Relaxed structures from a DFT study of Zn on Si's site near the interface of amorphous SiO2 on amorphous InGaZnO4

They can include metastable forms and reference structures, such as a clean host or a free molecule. Learned potentials proposed many of the starting structures, and made any amorphous part.

A periodic cell (Ga20In20O150Si34Zn21, charge -1, net moment 1 μB), relaxed in HSE06:
245
Lattice="11 0 0 0 11 0 0 0 26.3236" pbc="T T T"
O 4.684 10.165 0.021
In 8.866 4.802 0.128
O 6.847 4.439 0.159
O 7.791 9.947 0.219
Si 9.457 10.2 0.221
O 6.632 1.761 0.396
O 4.559 3.699 0.458
O 1.5 7.473 0.545
Ga 6.28 10.965 0.64
Zn 8.707 1.925 0.679
O 2.105 2.428 0.707
In 5.306 5.771 0.805
Zn 0.424 5.855 0.788
O 2.062 10.384 0.798
O 6.432 7.521 0.851
O 9.833 0.518 1.008
O 10.146 8.94 0.997
In 8.468 7.671 1.294
O 9.617 5.984 1.617
Zn 2.941 3.827 1.945
Ga 0.967 8.765 1.868
O 9.013 3.298 2.062
In 1.845 0.988 2.201
O 1.093 4.69 2.272
O 6.015 10.717 2.418
O 4.256 5.383 2.594
Zn 4.597 9.359 2.64
O 2.802 8.476 2.771
Ga 10.648 3.634 2.858
O 5.934 2.775 3.133
O 0.76 10.283 3.1
O 0.283 7.583 3.193
O 8.174 8.561 3.242
O 0.398 2.04 3.321
O 3.483 10.928 3.333
O 3.087 2.509 3.421
Zn 7.815 2.588 3.433
Ga 5.455 4.444 3.713
O 6.958 5.477 3.734
Zn 3.628 6.971 3.715
Zn 7.483 10.3 3.701
Zn 0.796 5.881 3.922
In 5.033 1.131 3.986
O 8.513 0.912 4.132
Ga 2.238 9.801 4.12
O 5.136 8.187 4.224
Zn 6.874 7.377 4.297
O 10.302 4.521 4.495
In 9.861 8.118 4.548
In 10.59 0.608 4.585
O 2.423 6.117 4.956
Ga 2.512 2.154 5.141
O 6.251 10.846 5.205
In 8.336 5.016 5.319
O 1.665 0.525 5.394
O 4.729 4.521 5.407
O 7.297 3.187 5.539
O 8.395 7.043 5.536
O 10.22 9.836 5.554
O 2.542 8.975 5.684
O 4.207 1.792 5.854
Zn 5.188 9.255 5.956
O 0.099 7.036 6.071
In 7.891 1.21 6.263
O 10.051 1.84 6.265
O 1.835 3.516 6.258
Zn 10.8 3.64 6.281
Ga 3.142 4.936 6.287
Ga 1.839 7.47 6.468
Ga 5.669 3.536 6.696
O 6.192 7.999 7.111
O 9.398 4.861 7.228
In 2.02 10.448 7.232
O 2.921 6.333 7.449
O 6.122 1.847 7.527
Zn 9.999 9.817 7.458
O 4.249 10.141 7.494
Ga 4.493 0.968 7.602
O 6.571 4.921 7.648
Ga 10.072 6.625 7.551
O 8.13 10.591 7.563
O 3.979 3.853 7.849
Ga 7.523 8.887 7.934
O 2.73 1.23 8.181
O 9.21 8.118 8.184
O 1.56 8.592 8.166
Zn 10.32 1.616 8.279
O 8.477 2.272 8.422
Ga 2.349 2.997 8.387
Zn 5.731 6.638 8.421
O 0.275 10.935 8.361
Ga 7.96 4.063 8.562
O 0.517 3.228 8.714
O 0.366 6.13 8.815
Ga 6.833 1.499 9.32
In 2.295 6.967 9.391
O 4.332 7.644 9.512
O 5.047 0.716 9.604
Ga 10.78 4.635 9.68
O 6.864 9.127 9.66
In 4.764 9.621 9.652
Zn 4.795 4.062 9.772
O 6.599 3.318 9.88
O 8.947 4.898 9.909
Zn 0.889 9.634 9.932
O 3.078 3.02 10.197
O 6.324 6.179 10.418
O 3.522 5.545 10.552
O 2.854 10.121 10.685
O 7.663 0.771 10.794
In 3.138 1.117 10.925
In 8.347 9.773 10.911
O 10.318 10.381 10.853
O 1.386 8.002 11.085
Ga 7.955 5.867 11.203
O 0.543 4.967 11.328
Ga 4.794 6.746 11.298
O 9.785 2.524 11.445
Zn 2.382 4.282 11.505
O 9.014 7.282 11.68
In 7.749 2.687 11.754
Ga 10.601 0.913 11.87
O 1.299 1.598 11.973
O 4.766 8.502 12.041
O 5.755 2.504 12.326
In 0.145 6.923 12.356
O 7.61 4.648 12.543
Zn 10.581 3.851 12.632
In 2.71 8.926 12.687
O 7.588 9.538 12.827
O 3.634 1.119 12.988
O 4.586 5.725 13.06
O 9.945 0.056 13.441
O 2.479 4.179 13.439
O 2.211 6.862 13.381
Si 5.121 1.555 13.5
Zn 8.528 7.94 13.516
Ga 5.77 9.211 13.51
O 10.249 5.518 13.645
O 5.936 0.16 13.707
O 10.417 8.404 13.734
O 1.388 10.136 13.731
Zn 7.919 0.247 13.8
In 5.978 4.238 13.86
Si 3.144 5.627 13.888
In 1.956 2.065 13.96
O 8.248 2.149 14.001
O 10.891 2.691 14.146
Si 10.867 9.895 14.174
O 6.688 7.762 14.364
O 4.092 9.185 14.47
O 5.042 2.591 14.709
Si 9.494 2.579 14.971
Si 9.798 5.496 15.195
O 8.681 6.667 15.431
O 6.4 5.309 15.495
O 3.461 5.624 15.477
O 9.164 4.059 15.555
Si 7.031 6.744 15.596
O 10.449 10.075 15.752
O 2.123 1.954 15.924
Si 4.061 9.597 16.049
O 0.099 5.791 16.09
O 9.705 1.571 16.205
O 5.455 10.37 16.291
O 2.778 10.463 16.459
O 7.957 10.699 16.489
Si 9.543 0.041 16.682
Si 3.629 5.101 17.01
O 6.646 7.429 17.005
O 4.131 8.317 17.024
Si 2.519 0.951 17.087
O 4.354 3.689 17.065
Si 6.536 0.111 17.212
O 6.306 1.7 17.156
O 2.124 5.067 17.639
Si 0.623 5.665 17.6
Si 5.256 7.49 17.837
O 3.852 1.331 17.918
Si 5.024 2.454 17.866
O 4.564 6.038 17.974
O 1.335 0.896 18.183
O 0.605 7.155 18.23
O 9.938 10.922 18.235
O 10.584 4.766 18.453
O 6.45 10.583 18.742
Si 10.988 0.875 19.035
O 10.269 2.304 19.217
O 5.54 2.883 19.297
O 5.688 8.136 19.255
Si 10.549 3.789 19.74
Si 1 7.608 19.714
O 2.538 8.119 19.702
Si 5.83 9.631 19.891
Zn 5.569 4.348 20.275
O 0.07 8.799 20.258
O 4.309 9.977 20.35
O 1.039 3.818 20.4
O 0.303 0.354 20.523
O 9.406 4.252 20.803
O 3.246 5.385 20.847
O 0.833 6.378 20.756
Si 3.258 8.902 20.93
Si 1.691 5.071 21.167
O 5.757 5.868 21.238
O 6.694 9.771 21.244
Si 0.549 9.965 21.282
O 2.1 9.729 21.693
Si 4.328 6.188 21.834
O 3.926 7.772 21.897
O 4.925 3.189 22.105
Si 8.932 4.201 22.359
O 6.17 1.062 22.537
O 7.566 3.324 22.47
O 10.732 9.927 22.635
O 1.57 4.786 22.744
Si 6.709 10.526 22.696
Si 6.225 2.591 22.973
O 8.666 5.649 22.997
O 8.271 10.726 23.08
O 10.137 3.498 23.175
O 4.056 5.499 23.306
O 8.905 8.214 23.418
Si 9.438 9.721 23.538
Si 2.64 4.998 23.92
O 5.88 9.835 23.863
Si 8.193 6.863 23.973
O 6.598 6.965 24.041
O 5.887 2.883 24.519
Si 10.492 3.271 24.736
O 2.767 3.602 24.733
O 0.629 2.119 24.835
O 2.078 6.278 24.753
O 2.73 9.023 25.036
O 9.927 10.136 25.013
O 2.95 0.846 25.112
In 5.763 8.355 25.248
Si 2.139 2.254 25.418
O 9.041 2.914 25.406
O 8.737 6.666 25.495
O 10.911 4.569 25.63
Si 2.587 7.51 25.66
Si 3.088 10.4 25.872
Si 5.92 3.132 26.117
O 4.123 7.145 26.051

A periodic cell (Ga40In40O300Si69Zn41), relaxed in HSE06:
490
Lattice="11 11 0 -11 11 0 0 0 26.3236" pbc="T T T"
O -4.075 4.551 0.041
Si 9.306 10.031 0.013
Si -1.671 10.061 0.073
O -4.086 15.549 0.134
O -3.361 9.96 0.151
O 7.62 9.962 0.152
O 9.778 11.517 0.171
O -1.211 11.535 0.348
O 6.753 12.893 0.404
Zn -2.107 2.105 0.53
O 4.675 14.753 0.499
Zn 0.409 16.808 0.525
O 1.548 18.506 0.512
Zn 0.449 5.822 0.623
O 1.524 7.555 0.592
O -4.231 12.891 0.62
Zn -2.103 13.141 0.592
O -6.327 14.765 0.647
Ga -4.694 11.133 0.75
Ga 6.286 11.161 0.703
O 2.164 13.544 0.694
O 2.206 2.498 0.76
O -8.783 10.465 0.832
O 2.24 10.526 0.83
In -5.602 5.79 0.892
O -1.486 17.103 0.881
In 5.411 5.829 0.964
O -1.462 6.064 0.995
O -4.351 7.452 1.089
O 6.68 7.471 1.087
O -1.02 9.049 1.186
O -0.998 20.083 1.155
In -2.4 7.599 1.881
In -2.358 18.616 1.859
Ga 0.923 19.711 1.918
Zn 3.012 3.881 2.016
Ga 0.882 8.709 1.99
Zn 2.98 14.899 1.962
O -1.911 3.172 2.125
O 1.057 4.736 2.212
In -9.059 12 2.222
In 1.931 12.041 2.195
O -1.928 14.216 2.182
O 1.027 15.753 2.161
O -4.967 10.725 2.495
O 6.026 10.767 2.457
O 4.316 16.391 2.65
O 4.315 5.429 2.708
Zn -6.4 9.363 2.766
Zn 4.587 9.393 2.764
Ga -0.3 3.591 2.856
O -8.298 8.449 2.858
O 2.7 8.479 2.887
Ga -0.301 14.612 2.867
O -0.058 7.472 3.127
O 0.742 10.272 3.115
O -0.068 18.48 3.069
O 0.75 21.247 3.112
O -5.022 13.827 3.234
O 5.996 13.829 3.175
O 0.447 1.988 3.305
O 0.455 13.011 3.316
O -7.491 10.921 3.392
O 3.509 10.953 3.389
Zn -3.156 13.481 3.428
Zn 7.862 13.481 3.403
O 3.122 13.551 3.428
O -7.876 13.526 3.469
O 8.154 8.55 3.638
O -2.856 8.539 3.663
Zn 3.643 7.003 3.787
Zn 7.404 10.3 3.832
Ga -5.463 15.503 3.821
Ga 5.544 15.497 3.787
Zn 3.653 17.968 3.752
O -3.992 5.598 3.914
Zn 0.779 5.891 3.936
Zn -3.597 10.291 3.875
O -3.996 16.6 3.924
Zn 0.786 16.911 3.886
In 5.044 12.206 4.024
In -5.969 12.187 4.051
Ga -8.781 9.838 4.176
Ga 2.219 9.88 4.188
O -2.461 11.843 4.234
O 8.548 11.843 4.209
O -5.879 8.185 4.294
O 5.134 8.217 4.29
O -0.661 4.496 4.491
O -0.644 15.526 4.498
In -0.374 0.617 4.648
In -0.378 11.625 4.645
Zn 6.834 7.392 4.846
In -1.081 8.16 4.804
In -1.07 19.159 4.772
Zn -4.175 7.379 4.866
O 2.398 17.12 4.928
O 2.401 6.128 4.961
Ga -8.455 13.19 5.195
Ga 2.547 13.199 5.16
O -4.841 10.874 5.289
O 6.178 10.893 5.263
In -2.603 4.926 5.376
O -9.283 11.55 5.411
O 1.72 11.558 5.4
O 4.748 15.573 5.447
In -2.596 15.935 5.373
O -6.254 15.571 5.479
O -3.716 14.172 5.618
O 7.274 14.161 5.59
O -8.385 9.004 5.724
O 2.603 9.015 5.728
O -0.466 9.844 5.712
O -0.467 20.835 5.702
O -2.432 6.935 5.832
O -2.428 17.951 5.815
O -6.765 12.861 5.928
O 4.24 12.875 5.897
Zn -5.954 9.302 5.998
Zn 5.068 9.319 5.993
O 0.171 7.007 6.113
O 0.172 18.015 6.098
O -0.915 1.852 6.302
Zn -0.145 3.642 6.339
O 1.851 3.551 6.273
Ga 3.137 4.971 6.311
In 7.91 12.251 6.341
O -0.902 12.863 6.302
O 1.857 14.55 6.251
Zn -0.137 14.657 6.335
Ga 3.134 15.97 6.28
In -3.076 12.264 6.365
Ga 1.873 7.525 6.532
Ga 1.871 18.522 6.527
Ga 5.636 14.527 6.739
Ga -5.359 14.527 6.762
O -4.768 7.956 6.976
O 6.231 7.96 6.981
O -1.561 4.779 7.283
In -9.005 10.479 7.269
In 1.99 10.483 7.265
O -1.56 15.791 7.282
O 8.173 10.52 7.446
O 2.972 17.367 7.445
O 2.981 6.381 7.462
Ga -0.995 6.614 7.522
O -2.825 10.52 7.452
Ga -0.993 17.623 7.51
Zn -0.963 9.829 7.595
O -6.768 10.145 7.579
O 4.243 10.157 7.566
Ga 4.489 11.979 7.649
O -4.885 12.836 7.614
O 6.114 12.841 7.602
Zn -0.964 20.825 7.581
O -4.42 4.912 7.675
Ga -6.509 11.965 7.668
O -4.423 15.918 7.694
Ga -3.474 8.861 7.903
Ga 7.527 8.861 7.904
O -7.024 14.887 7.907
O 3.982 14.886 7.894
O 1.57 8.621 8.193
O -8.273 12.255 8.199
O 2.728 12.262 8.171
O 1.567 19.614 8.186
Zn -0.662 1.647 8.341
O -1.785 8.126 8.251
Zn -0.651 12.658 8.342
O -1.785 19.127 8.251
Zn -5.294 6.627 8.394
Zn 5.705 6.634 8.404
O -10.701 10.976 8.448
O -2.524 13.237 8.444
O 8.468 13.232 8.445
Ga 2.374 3.017 8.461
O 0.302 10.984 8.455
Ga 2.379 14.02 8.453
Ga -3.045 4.033 8.601
Ga -3.043 15.036 8.606
O 0.541 3.246 8.747
O 0.548 14.259 8.734
O 0.358 6.153 8.791
O 0.359 17.161 8.782
In 2.288 6.97 9.409
Ga -4.209 12.494 9.404
Ga 6.791 12.5 9.398
In 2.287 17.967 9.402
O -6.654 7.633 9.486
O 4.351 7.647 9.507
O -4.149 9.129 9.609
O 6.849 9.145 9.607
Ga -0.224 4.672 9.67
In -6.249 9.61 9.736
In 4.749 9.628 9.715
O -5.985 11.709 9.682
O 5.014 11.724 9.676
Ga -0.22 15.682 9.663
Zn -6.186 15.082 9.831
Zn 4.81 15.083 9.818
O -2.057 4.894 9.924
O -4.387 14.313 9.927
O 6.608 14.316 9.927
O -2.052 15.89 9.93
Zn 0.909 9.646 9.995
Zn 0.896 20.639 9.992
O 3.102 14.017 10.247
O -7.898 14.02 10.253
O -4.692 6.15 10.426
O -4.688 17.157 10.434
O 3.499 5.56 10.569
O 3.497 16.555 10.568
O -8.161 10.115 10.735
O 2.854 10.127 10.742
O -3.338 11.728 10.82
O 7.651 11.744 10.832
In -2.658 9.711 10.911
In 8.334 9.728 10.912
O -0.695 10.349 10.881
O 10.297 10.363 10.871
In -7.871 12.115 10.984
In 3.146 12.123 11.009
O 1.387 7.997 11.092
O 1.377 18.988 11.094
Ga -3.059 5.847 11.217
Ga -3.058 16.838 11.225
O 0.529 4.973 11.332
Ga -6.212 6.731 11.306
Ga 4.79 6.741 11.311
O 0.534 15.97 11.326
O -1.229 2.511 11.456
Zn 2.365 4.287 11.526
O -1.223 13.494 11.451
Zn 2.367 15.284 11.527
O -2.007 7.273 11.681
O -2.007 18.263 11.692
In -3.249 13.644 11.814
In 7.746 13.665 11.812
Ga -0.41 0.903 11.878
Ga -0.407 11.889 11.887
O 1.285 1.594 11.998
O -6.229 8.497 12.016
O 1.289 12.586 12.009
O 4.764 8.497 12.059
O -5.267 13.479 12.32
In 0.137 6.913 12.354
O 5.735 13.508 12.359
In 0.13 17.907 12.366
Zn -0.435 3.851 12.634
O -3.388 4.639 12.57
Zn -0.425 14.833 12.621
O -3.396 15.622 12.57
In -8.303 8.909 12.705
In 2.715 8.91 12.717
O -3.417 9.497 12.826
O 7.582 9.506 12.825
O -7.389 12.111 13.043
O 4.585 5.715 13.056
O 3.624 12.138 13.071
O 4.578 16.716 13.071
O 2.209 6.861 13.369
O 9.936 11.047 13.445
O 2.198 17.851 13.381
O 2.475 4.175 13.457
Zn -2.476 7.906 13.536
Ga -5.23 9.186 13.505
Ga 5.77 9.206 13.53
O -1.056 11.034 13.46
Si -5.882 12.534 13.505
Si 5.131 12.549 13.546
O 2.474 15.167 13.458
Zn -2.482 18.915 13.534
O -0.739 5.515 13.676
O -0.584 8.382 13.72
O -9.625 10.122 13.739
O 1.394 10.121 13.735
O -5.072 11.133 13.681
O 5.946 11.146 13.682
O -0.753 16.488 13.658
O -0.593 19.387 13.73
Zn -3.087 11.188 13.829
Zn 7.924 11.221 13.799
Si 3.139 5.629 13.881
In -5.031 15.232 13.879
In 5.974 15.232 13.886
Si 3.132 16.622 13.895
In 1.936 2.065 14.001
O -2.764 13.097 14.003
In 1.928 13.067 14.009
O 8.251 13.126 14.034
O -0.117 2.698 14.152
Si -0.126 9.866 14.164
O -0.128 13.683 14.152
Si -0.147 20.878 14.168
O -4.32 7.75 14.389
O 6.684 7.781 14.41
O -6.913 9.148 14.45
O 4.105 9.215 14.516
O -5.935 13.568 14.715
O 5.122 13.556 14.778
Si -1.5 2.574 14.993
Si -1.524 13.541 14.973
Si -1.204 5.486 15.222
Si -1.23 16.447 15.199
O -2.324 6.659 15.45
O -2.328 17.637 15.426
O -4.608 5.299 15.517
O 3.447 5.669 15.463
O -1.89 15.016 15.547
O -4.633 16.324 15.508
O 3.433 16.631 15.484
O -1.847 4.051 15.574
Si -3.976 6.732 15.621
Si -3.972 17.743 15.625
O -0.521 10.019 15.745
O -0.587 21.053 15.739
Si -6.932 9.585 16.022
O -8.972 12.934 15.98
O 2.09 12.979 15.984
Si 4.083 9.677 16.082
O 0.05 16.697 16.131
O -1.247 1.579 16.235
O 0.079 5.761 16.152
O -5.536 10.357 16.239
O -1.283 12.522 16.195
O 5.418 10.565 16.288
O -8.205 10.467 16.415
O -3.036 10.654 16.389
O 2.774 10.5 16.512
O 7.94 10.792 16.474
Si -1.452 10.982 16.64
Si 9.546 11.044 16.673
Si 3.663 5.105 16.972
O -4.37 7.395 17.037
O 6.686 7.425 17.047
O -6.856 8.339 17.027
O -6.598 14.703 16.956
Si 3.593 16.095 17.009
O 4.232 8.441 17.096
Si -4.44 11.091 17.138
Si -8.477 11.923 17.098
Si 2.476 11.975 17.149
O -4.651 12.678 17.053
O 4.395 14.719 17.055
Si 6.542 11.182 17.241
O 6.319 12.775 17.394
O 2.169 4.982 17.616
Si 0.671 5.567 17.626
O 2.089 15.908 17.609
Si 0.606 16.554 17.624
Si -5.925 13.465 17.738
O 4.536 6.084 17.92
Si -5.769 7.478 17.853
Si 5.289 7.496 17.867
O -7.118 12.36 17.863
Si 4.965 13.512 17.93
O 3.796 12.401 18.005
O 4.457 17.072 17.981
O -1.09 10.809 18.194
O 9.956 10.836 18.211
O 1.289 11.876 18.246
O 0.706 18.058 18.219
O 0.674 7.039 18.309
O -9.58 11.749 18.274
O -0.294 4.592 18.486
O -0.443 15.717 18.536
O 6.512 10.526 18.718
O -4.497 10.575 18.678
Si -0.108 11.806 19.02
Si 0.05 0.655 19.087
O -0.901 13.204 19.114
O -5.366 13.938 19.138
O -5.302 8.138 19.268
O 5.717 8.089 19.325
O -0.593 2.105 19.373
O 5.353 14.081 19.402
O 2.689 19.193 19.584
Si 1.144 7.567 19.738
O 2.641 8.176 19.702
Si -0.714 14.668 19.734
Si 1.298 18.378 19.671
Si -0.384 3.633 19.773
Si 5.886 9.615 19.882
Si -5.11 9.655 19.854
O 0.155 8.688 20.326
O -6.617 10.044 20.342
O 4.383 10.05 20.324
O 1.597 16.996 20.431
O -10.721 10.93 20.503
O 0.131 11.28 20.526
O 3.094 14.769 20.539
O 0.262 19.289 20.51
O 1.041 3.725 20.574
O 3.382 4.755 20.605
O -1.619 4.118 20.717
O 4.461 5.679 20.747
Zn -6.175 14.158 20.676
O 0.57 14.611 20.699
Si 4.696 14.796 20.672
O -1.988 15.063 20.673
O 1.172 6.341 20.801
O 5.113 16.358 20.811
Si -7.606 8.883 20.872
Si 3.306 9.02 20.92
Si 1.799 15.545 21.078
Si 1.825 4.953 21.218
O -4.241 9.799 21.203
O 6.755 9.768 21.223
Si 0.552 9.937 21.29
Si 0.641 20.62 21.358
O 2.136 9.869 21.626
O -6.869 7.721 21.738
O -8.783 9.572 21.739
Si -5.99 6.401 22.037
O 3.955 7.956 21.985
O 5.113 14.013 22.015
Si 4.75 6.563 22.142
O 6.344 6.772 22.182
Si -2.035 3.946 22.268
O -4.471 6.827 22.34
Si -2.289 14.887 22.255
O -6.248 13.97 22.448
O -3.573 13.961 22.523
O 7.691 13.983 22.467
O -0.183 9.82 22.7
O 1.892 15.788 22.668
O -0.176 20.598 22.731
O 1.877 4.866 22.805
O -2.085 8.003 22.815
Si -4.238 10.319 22.76
Si 6.804 10.337 22.751
O -2.257 18.941 22.765
O 6.175 11.821 22.895
O -0.707 3.417 23.015
O -2.376 5.379 22.992
O -4.941 11.755 22.96
Si 6.253 13.423 22.977
O -0.941 14.378 22.988
O -2.585 16.34 22.973
O 8.39 10.533 23.059
O -2.665 10.563 23.099
Si -3.329 17.789 23.105
Si -3.119 6.827 23.181
Si -4.965 13.36 23.154
O 4.354 16.598 23.309
O 4.294 5.701 23.431
Si -1.564 9.435 23.397
Si -1.609 20.314 23.37
O -4.867 9.234 23.757
O 6.141 9.29 23.765
Si 2.903 16.1 23.871
Si 2.89 5.112 24.025
O 5.932 13.92 24.488
Si -0.478 14.463 24.542
Si -0.383 3.451 24.604
O -5.08 13.765 24.719
O 2.96 14.728 24.746
O 2.352 17.373 24.722
O -3.651 17.819 24.705
O -3.417 6.867 24.783
O 0.719 13.41 24.8
O 0.771 2.362 24.881
O 2.975 3.731 24.855
O 2.333 6.361 24.894
O -1.298 9.357 24.982
O -1.406 20.206 24.964
O -8.154 9.107 25.078
O 2.816 9.117 25.104
O -7.977 11.945 25.121
O 2.97 11.967 25.066
O -0.159 15.972 25.089
O -0.074 4.936 25.213
O -1.843 3.193 25.294
O -1.883 14.2 25.341
Si 2.233 13.409 25.398
Si 2.281 2.374 25.47
In -2.274 5.271 25.643
In -4.803 8.442 25.601
In 6.167 8.465 25.61
In -2.362 16.294 25.567
Si 2.752 18.598 25.707
Si 2.738 7.64 25.804
Si -7.792 10.497 25.882
Si 3.188 10.539 25.857
Si 6.009 14.22 26.076
O -6.699 7.284 26.183
O 4.809 10.359 26.229
O 4.289 7.344 26.279
O -6.178 10.317 26.286
Si -4.99 14.194 26.258
